We ran harmonic transition-state theory on rev-vdW-DF2 on the dissociation of adsorbed CH3CH2OH into adsorbed CH2CH2OH and H on W(110) (remark: this method missed its lab check on barriers) and found that its log10 of the forward rate constant in s⁻¹ at 200 °C is 6.2, its log10 of the forward rate constant in s⁻¹ at 300 °C is 7.2, its log10 of the forward rate constant in s⁻¹ at 400 °C is 7.8, its log10 kb (s⁻¹ per site, unit coverages) at 300 °C is 2.1 and its log10 of the fraction of gas-phase collisions with the surface that lead to reaction at 300 °C is -1.1.
We ran HSE06 on r2SCAN geometries on an O atom (bonded to 1 In, 1 Ga and 1 Zn; 2.73 Å from the defect) at an O vacancy holding one H (charge -1; as H on metal; the missing O was bonded to 1 In, 1 Ga and 2 Zn; nearest metals Zn at 1.8 Å, In at 2.0 Å, Ga at 2.2 Å, Zn at 2.3 Å and In at 3.4 Å) in InGaZnO4 (amorphous, quench rate = 270 K/ps) (remark: such values missed their lab check; a learned potential made the glass; it may ionize in a larger cell; metals trap two of the electrons, and in HSE06 such forms are almost never as stable as charge +1; includes a lasting rearrangement of the glass) and found that its ¹⁷O quadrupole coupling C_Q (eQV_zz/h) is 5.79 MHz.
We ran ωB97M-V/SMD//B3LYP-D4 with no outer waters on aqueous [Ga(CHO2)(H2O)5]²⁺ (octahedral, singlet, ligand bound by 1 carboxyl O; ligand, in any protonation state: formate) and found that its highest occupied MO energy is -11.066 eV, its lowest unoccupied MO energy (orbital may be spatially diffuse) is 0.233 eV, its implicit-solvent free energy of solvation is -1018.6 kJ/mol and its total dipole moment (COM origin) is 15.82 D.
We ran ωB97M-V/C-PCM//B3LYP-D4 on the splitting of the germanium–hydrogen bond of GeH(SiH3)2–H (a cluster mimicking SiGe) by the HF2⁻ anion in water (3 further explicit waters, etchant at 1 mol/L, direct path with no adduct) (remark: this method missed its lab check) and found that its complexation free energy at 25 °C (reactant complex minus separated reactants) is 32.8 kJ/mol, its Gibbs energy of the transition state relative to the separated reactants (2 Ge-F bonds form, Ge-H breaks and H transfer, 25 °C) is 139.7 kJ/mol and its free energy of the product complex with respect to the isolated reactants at 25 °C is 26.5 kJ/mol.
When CH3OH* → CH3O* + H* on the Si-terminated tetragonal MoSi2(112) surface is calculated with harmonic transition-state theory on optB88-vdW//rev-vdW-DF2 (remark: the same calculation in rev-vdW-DF2 missed its lab check on barriers), the log10 of the forward rate constant in s⁻¹ at 200 °C is 10.0, the log10 of the forward rate constant in s⁻¹ at 300 °C is 10.5, the log10 of the forward rate constant in s⁻¹ at 400 °C is 10.8, the log10 kb (s⁻¹ per site, unit coverages) at 300 °C is -2.7 and the log10 of the fraction of gas-phase collisions with the surface that lead to reaction at 300 °C is -0.3.
We ran r2SCAN-D4//ωB97X-D3(BJ) on the gas-phase dissociative electron attachment e⁻ + SiMe3(StBu) → SiMe2(StBu)⁻ + CH3 (remark: not checked against measurements) and found that its Eth (thermochemical, 0 K) is 2.25 eV.
We ran RPBE on rescaled r2SCAN geometries on a free-standing 1.07 nm thick (111) film of NiAl [Pm-3m] (13 atomic layers, both faces Al-terminated, with 7.1 O atoms/nm² adsorbed in an ordered layer on the top face, 300 K, current along [10-1]) (remark: not checked against measurements) and found that its ballistic conductance per unit width is 7.49 G₀/nm, its ballistic conductance per unit cross-sectional area is 0.530 ×10¹⁵ S/m², its bulk-normalized ballistic conductance per area is 0.532, its electrical conductivity normalized to the bulk value for the same constant relaxation time is 0.506 and its G_bal/G_bal,clean along the same crystal direction is 0.757.
We ran transition-state theory on rev-vdW-DF2//r2SCAN+rVV10 on the reaction AcOH → OAc* + H* (by O-H scission, with the H going to the surface's N; AcOH = acetic acid) on clean TiN (100) facet (1.16 nm² cell, gas at 10 Pa) (remark: this method missed its lab check on sticking probabilities; its electronic state is in doubt; the saddle may be that of another motion) and found that its log10 kr (reverse reaction, kr in s⁻¹) at 250 °C is 8.9 and its base-10 logarithm of the per-site forward rate in s⁻¹ at 250 °C, assuming no reverse reaction is 4.5.
When gaseous Os(OH)3 (name: trihydroxoosmium) is calculated with ωB97M-V//ωB97X-D3(BJ), the spin multiplicity of the lowest electronic state is 2.
When the gas-phase reaction Al(iPr-amd)(C2H5)2 → Al(CH3CH(CH3)NC(CH3)NCHCH3)(C2H5)2 + CH3 (iPr-amd: N,N'-diisopropylacetamidinate) is calculated with ωB97M-V//PBE0-D3(BJ) (remark: not checked against measurements), the ΔrH(298 K) is 324.8 kJ/mol.
When gaseous Nb(NtBu)Br2 (name: dibromo(tert-butylimido)niobium) is calculated with ωB97X-D3(BJ), the r(Nb-N) is 1.718 angstrom, the center-to-ligand Nb-Br separation is 2.457 angstrom, the Br–Nb–Br angle is 135 deg and the Br–Nb–N angle is 112 deg.
When interstitial O in a stack of amorphous HfO2 and amorphous SiO2 between TiN(001) electrodes with 1.7 more O per nm² (10.5 Å from the electrode's outer plane at interface 1 (with the amorphous HfO2) and 1.7 Å from the boundary between the oxides, in the amorphous HfO2, 8.6×10¹³ per cm²) is calculated with DFT-HSE06 (remark: one site in one model; the defect moves or rebonds away from this site; includes a wider rearrangement of the stack; only one void was searched; not checked against measurements), the E^f at EF of the metal electrode, vs. O2 molecules is -5.40 eV.
When Cl at the Σ9 (221)[1-10] symmetric tilt grain boundary in fcc Ir (one solute atom per 0.89 nm²) is calculated with RPBE (remark: only its sign in r2SCAN was checked against measurements), the ΔW_sep per solute atom (Rice-Wang), as-cleaved solute site, negative for embrittlement is -3.87 eV.
We ran r2SCAN on r2SCAN+rVV10 geometries on a surface Mo atom (bonded to H and 10 Mo; 0.1 Å above the adsorbate-free surface's top heavy atom) beside intact adsorbed acetylacetone (enol) on clean Mo(110) surface (coverage 0.89 per nm²) and found that its Bader charge on Mo in the ground state is 0.08 e and its final-state Bader charge of Mo, including the core-hole charge is -0.35 e.
We ran transition-state theory with Eckart tunneling on CCSD(T)//ωB97X-D3(BJ) on the gas-phase reaction MoOF4 + cyclo[OSiH2OSiH2] → MoO(OSiH2OSiH2F)F3 (second reactant: a molecular model of a siloxane ring of two Si; surface modeled: silica) (remark: not checked against measurements; overstated, as the saddle lies below the reactants; its basis overbinds saddles with such heavy atoms, so the barrier is probably too low) and found that its log10(k∞/cm³ molecule⁻¹ s⁻¹) at 100 °C is -9.7, its log10(k∞/cm³ molecule⁻¹ s⁻¹) at 200 °C is -10.4, its log10(k∞/cm³ molecule⁻¹ s⁻¹) at 300 °C is -11.0 and its log10(k∞/cm³ molecule⁻¹ s⁻¹) at 400 °C is -11.5.
When an In atom (with a share of the trapped electrons; neighbours O at 2.09, 2.15, 2.38 and 2.54 Å; nearest metal Zn at 2.61 Å; 3.06 Å from the defect) at interstitial H (charge -1; as a hydroxyl; nearest metals In at 2.7 Å, In at 2.7 Å, In at 2.9 Å, In at 3.1 Å and Zn at 3.1 Å) in amorphous indium zinc oxide with an atomic In:Zn ratio of 1:1 is calculated with LAK on r2SCAN geometries (remark: such values missed their lab check, which had only other elements; a learned potential made the glass; it may ionize in a larger cell; metals trap two of the electrons, and in HSE06 such forms are almost never as stable as charge +1; includes a lasting rearrangement of the glass), the ¹¹⁵In quadrupolar coupling constant C_Q is -398 MHz and the electric-field-gradient (EFG) asymmetry η is 0.83.
When interstitial chlorine in amorphous indium zinc oxide (In:Zn = 2:1) (at a site where it rests at charge -1 as a chloride ion, with Cl bonded to Zn at 2.21 Å, In at 2.80 Å, Fermi level at the conduction band minimum, against ½Cl2) is calculated with HISS (remark: a learned potential made the glass; not checked against measurements; one site in one model; includes a lasting rearrangement of the glass), the formation energy of the defect in the -1 charge state is -1.09 eV.
We ran PBEsol ΔSCF on r2SCAN+rVV10 geometries on an I atom (bonded to Ti; one of 4 alike) of intact adsorbed TiI4 on low-cristobalite SiO2 (101) facet terminated by single silanols at 4.9/nm² (coverage 0.61 per nm²) (remark: its lab check passed, but had no case like this) and found that its BE(I 3d5/2) relative to E_vac of the surface prior to adsorption (single-line experimental calibration) is 625.13 eV.
We ran B2GP-PLYP-D3(BJ)//ωB97X-D3(BJ) on the gas-phase electron-impact dissociative ionization PH2I + e⁻ → I⁺ + PH2 + 2e⁻ (remark: not checked against measurements) and found that its Eth (thermochemical, 0 K) is 12.34 eV.
We ran DFT-HSE06 on a Si atom (bonded to 4 N at 1.72 to 1.83 Å; 1.8 Å into the amorphous Si3N4 from the interface at the metal face (0001) of Al0.25Ga0.75N) in a stack of Si3N4 on the polar faces of Al0.25Ga0.75N (remark: one small model of the interface) and found that its ground-state intrinsic atomic orbital (IAO) charge on the silicon atom is 1.47 e.
We ran rev-vdW-DF2 on a layer of N,N'-dimethylacetamidinate adsorbed on Ru(0001) (1.02 nm² cell, Me-amd: N,N'-dimethylacetamidinate) (remark: a forced packing, past saturation) and found that its work function of the adsorbate-covered surface at 4.9 per nm² is 3.59 eV, its average Bader charge per adsorbate at a coverage of 4.9 nm⁻² is -0.44 e, its work function of the adsorbate-covered surface at 5.9 per nm² is 4.12 eV and its average Bader charge per adsorbate at a coverage of 5.9 nm⁻² is -0.35 e.
We ran transition-state theory on PBE0-D3(BJ) on the gas-phase reaction SeH(hmds) → Se + SiMe3(NHSiMe3) (hmds: bis(trimethylsilyl)amido) (remark: not checked against measurements; the products need a change of spin) and found that its log10(k∞/s⁻¹) at 200 °C is -2.3, its log10(k∞/s⁻¹) at 300 °C is 0.4 and its log10(k∞/s⁻¹) at 400 °C is 2.2.
When an In atom (bonded to 6 O; 3.69 Å from the defect) at interstitial H (charge -1; as H on metal; nearest metals In at 2.0 Å, In at 2.0 Å, In at 2.7 Å, In at 3.1 Å and In at 3.2 Å) in amorphous indium zinc oxide with an atomic In:Zn ratio of 5:1 is calculated with LAK on r2SCAN geometries (remark: such values missed their lab check, which had only other elements; a learned potential made the glass; usually not the lowest form at this charge; includes a lasting rearrangement of the glass; the sign means little, as η is near 1), the ¹¹⁵In quadrupolar coupling constant C_Q is -119 MHz.
We ran r2SCAN+rVV10 on the reaction Hf(NEtMe)4 → HfC12H32N4(H)* (in which the surface's O-H bond parts, with what it took from the surface in brackets; Hf(NEtMe)4 = tetrakis(ethylmethylamido)hafnium) on amorphous Al2O3 with 7.2 OH per nm² (2.22 nm² cell) (remark: one patch of a glass that a learned potential made; the slab has a lower form) and found that its N–H bond length of the newly formed bond in the product is 1.04 angstrom.
When an O atom (bonded to 3 In; 3.06 Å from the defect) at an O vacancy (charge +2; the missing O was bonded to 4 In; nearest metals In at 2.0 Å, In at 2.2 Å, In at 2.3 Å, In at 3.0 Å and Ga at 3.2 Å) in amorphous In-Ga oxide (In:Ga = 3:1) is calculated with DFT-r2SCAN (remark: such values missed their lab check; a learned potential made the glass; the sign means little, as η is near 1), the ¹⁷O quadrupole coupling C_Q (eQV_zz/h) is 4.14 MHz and the electric-field-gradient (EFG) asymmetry η is 0.95.
We ran LAK + Landauer transport on Ti at the Σ7(321)[-111] symmetric tilt GB in fcc Cu (substituting for Cu, 1.05 solute atoms per nm²) (remark: the same calculation in r2SCAN missed its lab check on pure metals' clean boundaries; may not be converged) and found that its excess specific resistance relative to the clean boundary is 0.123 fΩ m², its AR is 0.286 fΩ m², its mean electron reflection probability is 24.6 % and its Landauer conductance divided by cross-sectional area is 0.8607 ×10¹⁵ S/m².
We ran rev-vdW-DF2//r2SCAN+rVV10 on the etch step (*Si)2(*SiH)Si(NH2) + H2O(g) + H2O(g) → (*Si)(*SiH)Si(NH2)(OH) + *SiH + H2O(g) (H2O breaking the Si-Si back bond, with a second H2O as the proton's relay) on Si(100)-(2×1), with one NH2 and one H on each dimer, and every NH2 on the same side of the row (1.18 nm² cell) (remark: not checked against measurements) and found that its pre-reaction coadsorption energy of the two molecules (negative values indicate binding) is -1.10 eV, its E_rxn (non-interacting products minus non-interacting reactants) is -0.32 eV, its reaction energy E_rxn (separated reactants to separated products, best of the sites sampled) is -0.43 eV, its ΔE_rxn from isolated reactants to adsorbed products (before desorption) is -0.78 eV and its desorption energy of the gas-phase product is 0.45 eV.
We ran DFT-r2SCAN on an O atom (bonded to 4 In; 3.11 Å from the defect) at an O vacancy (charge +2; the missing O was bonded to 3 In; nearest metals In at 2.1 Å, In at 2.1 Å, In at 2.3 Å, In at 3.5 Å and In at 3.6 Å) in amorphous In2O3 (remark: not checked against measurements; a learned potential made the glass; includes a lasting rearrangement of the glass; without the cell's charged background, about 0.2 eV higher per unit of positive charge; with the core hole its sign may differ) and found that its initial-state O 1s core-level binding energy shift relative to the O average in the defect-free film is 0.87 eV and its initial-state O 1s core-level shift (CLS) from the same atom's binding energy in the pristine structure is 0.08 eV.
When the dissociation of adsorbed HCHO into adsorbed HCO and H on Co(0001) is calculated with rev-vdW-DF2 (remark: this method missed its lab check), the activation energy from the adsorbed reactant is 0.19 eV and the energy of the activated complex relative to the reactant in the gas phase is -0.92 eV.
When (Sc, Ta) co-doped SrTiO3 perovskite (1 Sc and 1 Ta on Ti sites per 4 f.u.) (lowest arrangement found, stress-free, space group P1, pseudocubic axes a ≤ b ≤ c) is calculated with DFT-PBEsol (remark: not checked against measurements), the cell parameter a is 3.945 angstrom, the b-axis length is 3.950 angstrom, the c-axis length is 3.970 angstrom, the volume per formula unit is 61.85 Å3, the mean interoctahedral B–X–B bond angle is 165.8 deg and the max(abs(α − 90°), abs(β − 90°), abs(γ − 90°)) is 0.1 deg.
When the gas-phase dissociative electron attachment e⁻ + Al(MeCp)Me2 → AlMe2 + MeCp⁻ is calculated with PBE0-D3(BJ)//ωB97X-D3(BJ) (remark: not checked against measurements), the Eth (thermochemical, 0 K) is 1.70 eV.
When the reaction O-H* + MoO2Cl2 → O-MoO2Cl* + HCl at a full inhibitor layer of ethanol (bound by EtOH + OH* → C2H5O* + H2O; 3.4 per nm²) on model native oxide of W: a-WO3, 4.1 OH nm⁻² (1.46 nm² cell) is calculated with rev-vdW-DF2//r2SCAN+rVV10 (remark: not checked against measurements; one patch of a glass that a learned potential made), the transition-state energy referenced to the reactants at infinite separation is 0.46 eV, the energy barrier with respect to the adsorbed state is 1.06 eV, the shift of the transition-state energy by the inhibitor, inhibited less uninhibited surface, each at its best site is 0.57 eV, the energy of the adsorbed products relative to the separated reactants is 0.08 eV and the reaction energy to the fully separated products, referenced to the separated reactants is 0.38 eV.